Calculated properties

compound	case	theory	remark	result
amorphous phase of In-Ga-Zn-O with 5:1:3 cation stoichiometry	O atom (bonded to 1 In, 1 Ga and 1 Zn at 1.88 to 2.14 Å), melt-quench model no. 5, without defects	r²SCAN with semicore states	such values missed their lab check; a learned potential made the glass	¹⁷O quadrupole coupling constant (C_Q) 3.52 MHz
amorphous phase of In-Ga-Zn-O with 2:3:1 cation stoichiometry	O atom (bonded to 2 In, 1 Ga and 1 Zn at 1.89 to 2.27 Å), melt-quench model no. 6, without defects	r²SCAN with semicore states	such values missed their lab check; a learned potential made the glass	¹⁷O quadrupole coupling constant (C_Q) -3.16 MHz
amorphous phase of In-Ga-Zn-O with 5:1:6 cation stoichiometry	O atom (bonded to 1 In and 3 Zn; 3.38 Å from the defect) at an O vacancy (charge +2; the missing O was bonded to 1 In and 2 Zn; nearest metals In at 2.2 Å, Zn at 2.7 Å, Zn at 2.8 Å, Zn at 2.8 Å and Zn at 3.0 Å)	HSE06 on r²SCAN geometries	such values missed their lab check; a learned potential made the glass; includes a lasting rearrangement of the glass	¹⁷O quadrupole coupling constant (C_Q) 2.14 MHz
a-In-Zn-O (cation ratio In:Zn = 5:1)	O atom (bonded to 4 In; 2.87 Å from the defect) at an O vacancy (charge 0; the missing O was bonded to 3 In; nearest metals In at 1.5 Å, In at 1.9 Å, In at 2.7 Å, In at 2.8 Å and Zn at 2.9 Å)	HSE06 on r²SCAN geometries	such values missed their lab check; a learned potential made the glass	¹⁷O quadrupole coupling constant (C_Q) 2.42 MHz
amorphous In-Ga oxide (In:Ga = 3:1)	O atom (bonded to 2 In and 1 Ga; 2.88 Å from the defect) at interstitial H (charge +1; as a hydroxyl; nearest metals In at 2.5 Å, In at 2.7 Å, In at 2.9 Å, In at 3.0 Å and In at 3.1 Å)	HSE06 on r²SCAN geometries	such values missed their lab check; a learned potential made the glass	¹⁷O quadrupole coupling constant (C_Q) 6.05 MHz
a-In-Ga-O (cation ratio In:Ga = 1:1)	O atom (bonded to 1 In and 2 Ga; 3.38 Å from the defect) at interstitial H (charge -1; as H on metal; nearest metals Ga at 1.8 Å, In at 2.1 Å, In at 2.3 Å, In at 3.0 Å and Ga at 3.3 Å)	LAK on r²SCAN geometries	such values missed their lab check; a learned potential made the glass; usually not the lowest form at this charge	¹⁷O quadrupole coupling constant (C_Q) 2.85 MHz
a-In-Zn-O (cation ratio In:Zn = 1:2)	O atom (bonded to 2 In and 1 Zn at 1.97 to 2.12 Å), melt-quench model no. 7, without defects	r²SCAN with semicore states	such values missed their lab check; a learned potential made the glass	¹⁷O quadrupole coupling constant (C_Q) 4.65 MHz
amorphous In-Ga-Zn oxide (In:Ga:Zn = 3:1:1)	O atom (bonded to 1 In and 2 Ga at 1.86 to 2.15 Å), defect-free, quenched sample 8	r²SCAN with semicore states	such values missed their lab check; a learned potential made the glass	¹⁷O quadrupole coupling constant (C_Q) 5.08 MHz
amorphous phase of In-Ga-Zn-O with 3:2:1 cation stoichiometry	O atom (bonded to 3 In and 1 Ga at 2.07 to 2.27 Å), melt-quench model no. 7, without defects	LAK on r²SCAN geometries	such values missed their lab check; a learned potential made the glass	¹⁷O quadrupole coupling constant (C_Q) 2.48 MHz
amorphous In-Ga-Zn oxide (In:Ga:Zn = 1:1:2)	O atom (bonded to 2 In and 2 Zn at 1.97 to 2.29 Å), defect-free, quenched sample 8	r²SCAN with semicore states	such values missed their lab check; a learned potential made the glass; the sign means little, as η is near 1	¹⁷O quadrupole coupling constant (C_Q) 1.51 MHz
a-In-Zn-O (cation ratio In:Zn = 2:1)	O atom (bonded to 4 In; 2.75 Å from the defect) at an O vacancy holding one H (charge -1; as H on metal; the missing O was bonded to 4 In; nearest metals In at 1.7 Å, In at 2.4 Å, In at 2.5 Å, In at 2.5 Å and Zn at 2.8 Å)	r2SCAN meta-GGA	such values missed their lab check; a learned potential made the glass; it may ionize in a larger cell; metals trap two of the electrons, and in HSE06 such forms are almost never as stable as charge +1; includes a lasting rearrangement of the glass	¹⁷O quadrupole coupling constant (C_Q) 2.62 MHz; quadrupolar asymmetry parameter ηQ 0.56
a-Ga-Zn-O (cation ratio Ga:Zn = 1:5)	O atom (bonded to 2 Ga and 1 Zn; 3.28 Å from the defect) at an O vacancy holding one H (charge +1; as H on metal; the missing O was bonded to 1 Ga and 3 Zn; nearest metals Ga at 1.8 Å, Zn at 2.1 Å, Zn at 2.6 Å, Zn at 2.8 Å and Ga at 3.2 Å)	r2SCAN meta-GGA	such values missed their lab check; a learned potential made the glass; the sign means little, as η is near 1	¹⁷O quadrupole coupling constant (C_Q) -4.86 MHz; quadrupolar asymmetry parameter ηQ 0.95
amorphous Ga-Zn oxide (Ga:Zn = 1:1)	O atom (bonded to 1 Ga and 3 Zn; 3.63 Å from the defect) at an O vacancy (charge +2; the missing O was bonded to 2 Ga and 1 Zn; nearest metals Ga at 3.0 Å, Zn at 3.0 Å, Ga at 3.0 Å, Ga at 3.0 Å and Ga at 3.7 Å)	LAK on r²SCAN geometries	such values missed their lab check; a learned potential made the glass; includes a lasting rearrangement of the glass	¹⁷O quadrupole coupling constant (C_Q) -3.45 MHz
a-Ga-Zn-O (cation ratio Ga:Zn = 1:2)	O atom (bonded to 1 Ga and 3 Zn; 3.95 Å from the defect) at interstitial H (charge +1; as a hydroxyl; nearest metals Zn at 2.2 Å, Ga at 2.5 Å, Zn at 2.5 Å, Zn at 2.9 Å and Ga at 3.0 Å)	r2SCAN meta-GGA	such values missed their lab check; a learned potential made the glass	¹⁷O quadrupole coupling constant (C_Q) -3.59 MHz; quadrupolar asymmetry parameter ηQ 0.23
amorphous In-Ga oxide (In:Ga = 2:1)	O atom (bonded to 3 In and 1 Ga; 3.84 Å from the defect) at an O vacancy (charge +2; the missing O was bonded to 3 In; nearest metals In at 2.2 Å, In at 2.3 Å, In at 2.5 Å, In at 3.4 Å and In at 3.4 Å)	LAK on r²SCAN geometries	such values missed their lab check; a learned potential made the glass	¹⁷O quadrupole coupling constant (C_Q) -2.47 MHz
amorphous In-Ga-Zn oxide (In:Ga:Zn = 1:2:1)	O atom (bonded to 2 Ga and 1 Zn; 3.07 Å from the defect) at interstitial H (charge -1; as a hydroxyl; nearest metals Ga at 2.4 Å, Ga at 2.5 Å, In at 3.1 Å, Ga at 3.3 Å and Ga at 3.3 Å)	HSE06 on r²SCAN geometries	such values missed their lab check; a learned potential made the glass; metals trap two of the electrons, and in HSE06 such forms are almost never as stable as charge +1; includes a lasting rearrangement of the glass	¹⁷O quadrupole coupling constant (C_Q) 4.63 MHz
a-In-Ga-O (cation ratio In:Ga = 1:5)	O atom (bonded to 3 Ga; 3.31 Å from the defect) at an O vacancy with one H 4.1 Å away (charge +1; as H on metal; the missing O was bonded to 3 Ga; the metals nearest to the vacant site are Ga at 2.2 Å, Ga at 2.6 Å, Ga at 2.9 Å, Ga at 3.1 Å and Ga at 3.1 Å)	r2SCAN meta-GGA	such values missed their lab check; a learned potential made the glass	¹⁷O quadrupole coupling constant (C_Q) 5.19 MHz; quadrupolar asymmetry parameter ηQ 0.41
amorphous In₂O₃	O atom (bonded to 4 In; 3.87 Å from the defect) at interstitial H (charge -1; as a hydroxyl; nearest metals In at 2.5 Å, In at 2.6 Å, In at 2.7 Å, In at 2.8 Å and In at 2.9 Å)	r2SCAN meta-GGA	such values missed their lab check; a learned potential made the glass; it may ionize in a larger cell; metals trap two of the electrons, and in HSE06 such forms are almost never as stable as charge +1; includes a lasting rearrangement of the glass	¹⁷O quadrupole coupling constant (C_Q) 1.97 MHz; quadrupolar asymmetry parameter ηQ 0.38
a-Ga-Zn-O (cation ratio Ga:Zn = 2:1)	O atom (bonded to 2 Ga and 1 Zn at 1.87 to 2.02 Å) (the higher in coupling of 2 such), melt-quench model no. 8, without defects	r²SCAN with semicore states	such values missed their lab check; a learned potential made the glass	¹⁷O quadrupole coupling constant (C_Q) 6.24 MHz
a-Ga-Zn-O (cation ratio Ga:Zn = 5:1)	O atom (bonded to 2 Ga and 1 Zn at 1.84 to 1.92 Å), melt-quench model no. 7, without defects	LAK on r²SCAN geometries	such values missed their lab check; a learned potential made the glass	¹⁷O quadrupole coupling constant (C_Q) 6.10 MHz
amorphous phase of In-Ga-Zn-O with 4:1:1 cation stoichiometry	O atom (bonded to 4 In; to 3 In without the defect; 3.14 Å from the defect) at interstitial H (charge +1; as a hydroxyl; nearest metals Ga at 2.7 Å, In at 2.7 Å, In at 2.8 Å, In at 2.9 Å and In at 3.0 Å)	r2SCAN meta-GGA	such values missed their lab check; a learned potential made the glass; includes a lasting rearrangement of the glass	¹⁷O quadrupole coupling constant (C_Q) 2.42 MHz; quadrupolar asymmetry parameter ηQ 0.22
amorphous In-Ga-Zn oxide (In:Ga:Zn = 2:1:3)	O atom (bonded to 3 In and 1 Zn; 3.13 Å from the defect) at interstitial H (charge +1; as a hydroxyl; nearest metals Zn at 2.3 Å, Zn at 2.5 Å, Zn at 2.5 Å, Zn at 2.6 Å and Ga at 2.8 Å)	HSE06 on r²SCAN geometries	such values missed their lab check; a learned potential made the glass	¹⁷O quadrupole coupling constant (C_Q) 3.96 MHz
amorphous phase of In-Ga-Zn-O with 1:4:1 cation stoichiometry	O atom (bonded to 3 Ga and 1 Zn; to 3 Ga and 2 Zn without the defect; 3.64 Å from the defect) at an O vacancy holding one H (charge -1; as H on metal; the missing O was bonded to 1 In, 2 Ga and 1 Zn; nearest metals Ga at 1.7 Å, Zn at 2.1 Å, In at 2.3 Å, Ga at 2.6 Å and Ga at 3.4 Å)	r2SCAN meta-GGA	such values missed their lab check; a learned potential made the glass; metals trap two of the electrons, and in HSE06 such forms are almost never as stable as charge +1; includes a lasting rearrangement of the glass	¹⁷O quadrupole coupling constant (C_Q) 3.06 MHz; quadrupolar asymmetry parameter ηQ 0.31
a-In-Zn-O (cation ratio In:Zn = 1:1)	O atom (bonded to 3 In and 1 Zn at 1.89 to 2.48 Å), melt-quench model no. 7, without defects	LAK on r²SCAN geometries	such values missed their lab check; a learned potential made the glass	¹⁷O quadrupole coupling constant (C_Q) 2.53 MHz
amorphous phase of In-Ga-Zn-O with 3:1:2 cation stoichiometry	O atom (bonded to 3 In and 1 Zn; 2.90 Å from the defect) at an O vacancy with one H 4.0 Å away (charge -1; as H on metal; the missing O was bonded to 2 In and 2 Zn; the metals nearest to the vacant site are In at 1.3 Å, In at 1.7 Å, In at 2.8 Å, Zn at 3.8 Å and Ga at 3.8 Å)	r2SCAN meta-GGA	such values missed their lab check; a learned potential made the glass; metals trap two of the electrons, and in HSE06 such forms are almost never as stable as charge +1; the sign means little, as η is near 1	¹⁷O quadrupole coupling constant (C_Q) 3.28 MHz; quadrupolar asymmetry parameter ηQ 0.94
amorphous In-Ga oxide (In:Ga = 1:2)	O atom (bonded to 2 In and 2 Ga; 3.85 Å from the defect) at interstitial H (charge +1; as a hydroxyl; nearest metals Ga at 2.4 Å, Ga at 2.5 Å, In at 2.6 Å, Ga at 2.9 Å and In at 3.3 Å)	LAK on r²SCAN geometries	such values missed their lab check; a learned potential made the glass; includes a lasting rearrangement of the glass	¹⁷O quadrupole coupling constant (C_Q) -2.32 MHz
amorphous phase of In-Ga-Zn-O with 1:3:2 cation stoichiometry	O atom (bonded to 1 Ga and 3 Zn; 2.92 Å from the defect) at an O vacancy holding two H (charge 0; as two H on metals; the missing O was bonded to 2 Ga and 2 Zn; nearest metals Zn at 1.9 Å, Ga at 2.0 Å, Ga at 2.1 Å, Zn at 2.4 Å and Zn at 3.4 Å)	HSE06 on r²SCAN geometries	such values missed their lab check; a learned potential made the glass	¹⁷O quadrupole coupling constant (C_Q) 3.53 MHz
low-density amorphous InGaZnO₄ (5.24 g/cm³)	O atom (bonded to 1 In and 2 Ga; 3.84 Å from the defect) at interstitial H (charge -1; as a hydroxyl; nearest metals Zn at 2.5 Å, Zn at 2.6 Å, In at 2.8 Å, Ga at 2.9 Å and Zn at 3.1 Å)	LAK on r²SCAN geometries	such values missed their lab check; a learned potential made the glass; the structure isn't a minimum in HSE06; metals trap two of the electrons, and in HSE06 such forms are almost never as stable as charge +1; the sign means little, as η is near 1	¹⁷O quadrupole coupling constant (C_Q) 4.24 MHz